At the RPA@r²SCAN level, Ti2Hg [No. 139] shows a formation energy of -0.12 eV per atom.

At the RPA@r²SCAN level, NaBaIrH6 [No. 216] shows a formation energy of -0.54 eV per atom.

At the hybrid DFT (HSE06) level, NbPt2 [No. 71] shows a formation energy of -0.86 eV per atom.

According to DFT (r2SCAN), Zr6Ta3Ir2Rh [No. 65] has a formation energy of -0.42 eV per atom.

According to DFT (PBEsol), Li3NbS3Te [No. 160] has a formation energy of -1.01 eV per atom.

At the SevenNet-l3i5 (machine-learned potential) level, LaInSe2 [No. 160] shows a formation energy of -1.33 eV per atom.

At the PET-OMat-S (machine-learned potential) level, MgCdGe2Bi4 [No. 82] shows a formation energy of 0.14 eV per atom.

According to MACE-MPA-0 (machine-learned potential), FeCoB [No. 46] has a formation energy of -0.30 eV per atom.

According to mBEEF, YTlGeI6 [No. 149] has a formation energy of -1.09 eV per atom.

According to RPA@r²SCAN, NaBHfO4 [No. 82] has a formation energy of -2.84 eV per atom.

According to LAK, LaZnPO [No. 129] (remark: doubtful: it includes the strain energy of another functional's geometry) has a formation energy of -2.13 eV per atom.

At the DFT (PBEsol) level, LaScCu2O4 [No. 164] shows a formation energy of -2.26 eV per atom.